We ran B1WC on Pb3HgSe3Te (R3m) (at 8 GPa) and found that its average volume per atom is 23.6 A^3/atom.
We ran r²SCAN+D3(BJ) on C5As4 (R3c) and found that its mh* (harmonic average over directions) is 1.055 m_0.
When In2ScN3 (P-3m1) is calculated with DFT-PBEsol (remark: doubtful), the orientationally averaged electronic relative permittivity εr,∞ is 9.583 and the static refractive index n(0) averaged over directions is 3.096.
When Ru2Mo3Cr (R-3m) (-1.2% biaxial strain in the (11-20) plane) is calculated with DFT-HSE06, the average DOS within approximately ±0.2 eV of the Fermi level is 0.508 states/eV per atom, the E_strained − E_unstrained is 6.263 meV/atom and the mean biaxial stress (tension positive) is -5.918 GPa.
When Ti2SiGe (Amm2) is calculated with DFT-r2SCAN, the average DOS within approximately ±0.2 eV of the Fermi level is 0.367 states/eV per atom, the average vF is 2.882 10⁵ m/s, the free-carrier plasma energy averaged over all directions is 2.594 eV and the product of resistivity and electron mean free path, averaged over directions is 28.61 10⁻¹⁶ Ω m².
When ZrNa2RbKTe4 (P2) is calculated with DD-RSH-CAM, the calculated bandgap energy is 3.59 eV.
We ran DFT-r2SCAN on trigonal silver dicyanamide (AgC2N3) (+4.5% shear strain between [0001] and [11-20]) (remark: without LO-TO splitting) and found that its ω_max(Γ) is 2391 cm^-1.
We ran DFT-HSE06 on Al3Mo2 (P4/m) and found that its formation enthalpy is -0.20 eV atom⁻¹.
When cubic zinc peroxide is calculated with PBEsol+D3(BJ), the formation enthalpy is -1.06 eV atom⁻¹. Measurements on it find a formation enthalpy of -300 kJ/mol.
We ran DFT-PBEsol on SnSrP2O8 (C2/m) and found that its Debye temperature derived from elastic moduli is 453.2 K.
We ran r²SCAN+D3(BJ)-ATM on calcium molybdate (CaMoO4) (P2/c) and found that its total (electronic + ionic) dielectric constant is 12.1. In experiments on CaMoO4 (I41/a), the static permittivity is 9.5 (ceramic, microwave frequency, sintered with Y2O3-Li2O aid).
When Cu5Ag (P4/mmm) (-0.75% uniaxial strain along [110]) is calculated with WC, the average DOS within approximately ±0.2 eV of the Fermi level is 0.293 states/eV per atom.